Calculated properties

Calculations on Ni2In-type magnesium stannide with PBEsol yield a mean density of states in a window of roughly ±0.2 eV centred on EF of 0.416 states/eV per atom, a polarization-averaged intraband plasma energy of 7.860 eV, a basal-plane Drude plasma energy ħω_p of 8.088 eV, a Drude plasma energy ħω_p along the c axis of 7.383 eV, a mean ρ0 × λ over crystal directions of 9.729 10⁻¹⁶ Ω m² and an in-plane ρλ product of 9.496 10⁻¹⁶ Ω m². Calculations on ScCu2In (space group Fm-3m) (on the lattice of GdCu2In) with AM05 yield a mean density of states in a window of roughly ±0.2 eV centred on EF of 0.415 states/eV per atom and an average vF of 5.765 10⁵ m/s. With r2SCAN, we obtain for Ti2ZrHfSi2 (space group Cm) a mean density of states in a window of roughly ±0.2 eV centred on EF of 0.437 states/eV per atom, a polarization-averaged intraband plasma energy of 3.098 eV and a mean ρ0 × λ over crystal directions of 20.68 10⁻¹⁶ Ω m². With MS2, we obtain for VTi2Si2 (space group P4/mbm) a mean density of states in a window of roughly ±0.2 eV centred on EF of 0.513 states/eV per atom. With LDA, we obtain for TiMnCoSn (space group F-43m) a mean density of states in a window of roughly ±0.2 eV centred on EF of 0.306 states/eV per atom and an average vF of 1.602 10⁵ m/s. With LDA, we obtain for PdIr2Ti3 (space group P4/mmm) a mean density of states in a window of roughly ±0.2 eV centred on EF of 1.151 states/eV per atom. With r2SCAN+SOC, we obtain for Ti2CN (space group Pnnm) a mean density of states in a window of roughly ±0.2 eV centred on EF of 0.393 states/eV per atom. Calculations on InAgSe2 (space group P2/m) with LDA yield a mean density of states in a window of roughly ±0.2 eV centred on EF of 0.139 states/eV per atom.